Computed values

| crystal | symmetry | system | method | result | experiment |
|---|---|---|---|---|---|
| tetragonal Hg₂Rh₄Sc₃H | I4/mmm | - | r²SCAN | volume 16.0 Å³ per atom | - |
| orthorhombic Pd₃AsS₅ | P2₁2₁2₁ | - | r²SCAN | density 5.55 g/cm³; energy above competing phases 42 meV/atom; cohesive energy 3.65 eV/atom; states at Fermi level 0.25 per eV per atom | - |
| NiMo17S36 | Amm2 | - | HSE06+D3 | density 5.25 g/cm³; energy above competing phases 77 meV/atom | - |
| tetragonal Ag₃Zr (100) surface | I4/mmm | - | r²SCAN | surface energy 1.34 J/m² | - |
| In2O3 | Pbca | - | HSE06 | calculated least direct gap 2.67 eV | In2O3 (Ia-3): band gap 2.61 eV |
| orthorhombic Sn₂RhMg | Cmcm | - | r²SCAN | energy of formation -0.40 eV per atom | - |
| La8AuTa7O32 | P1 | - | r²SCAN | net moment 0.00 μB per atom | - |
| ZrBi2 | Pnnm | - | r²SCAN+rVV10 | net moment 0.00 μB per atom | - |
| (NH4)2C4O4 | C2/m | (021) surface | r²SCAN+rVV10 | surface energy 0.28 J/m² | - |
| Cs2GeSe3 | C2/m | - | r²SCAN | calculated least direct gap 2.15 eV; calculated band gap with spin-orbit coupling 2.05 eV | - |
| monoclinic Mg₂CaAsP | P2₁/m | - | HSE06 | calculated least direct gap 2.00 eV | - |
| hexagonal Ti₃Sc₂N₃ | P6₃/mmc | - | r²SCAN | net moment 0.00 μB per atom | - |
| X2-scandium oxyorthosilicate | C2/c | neutral Sc vacancy defect (VSc) | r²SCAN | change of the net moment by a vacancy 1 μB | - |
| rhombohedral AlRh₃La₂ | R3̄m | - | r²SCAN | surface energy of the lowest termination of the easiest face 0.92 J/m²; work function of the lowest termination of the easiest face 1.85 eV; share of Rh in the easiest face as seen from above 40 % | - |
| orthorhombic Mn₅Ge | Cmmm | - | r²SCAN | volume 13.9 Å³ per atom | - |
| triclinic ordered Mg₀.₂Hg₀.₈Se₀.₁S₀.₉ | P1 | - | r²SCAN+rVV10 | volume 22.2 Å³ per atom | - |
| monoclinic WYO₄ | P2/c | - | r²SCAN | energy of formation -2.95 eV per atom | - |
| Rb3GdSc2O6 | I-42d | - | HSE06 | calculated band gap 4.58 eV | - |
| CsTh2As2P | P-3m1 | (0001) surface | r²SCAN+rVV10 | ionization potential 1.67 eV | - |
| orthorhombic ordered In₀.₅Ga₀.₅N | Pmc2₁ | - | r²SCAN | density 6.61 g/cm³; energy above competing phases 33 meV/atom; cohesive energy 4.05 eV/atom | - |
| monoclinic Cs₂Rb₂Ge₂Ta₂Si₂O₁₅ | C2 | - | r²SCAN | calculated least direct gap 3.67 eV | - |
| monoclinic ordered K₁.₅Na₁.₅Be₂ZnP₃ | C2/m | - | HSE06 | calculated band gap 1.97 eV | - |
| CdTe | I-43d | - | r²SCAN+rVV10 | net moment 0.00 μB per atom | - |
| monoclinic ZrThSc₃CN₄ | Cm | - | r²SCAN | energy of formation -1.71 eV per atom | - |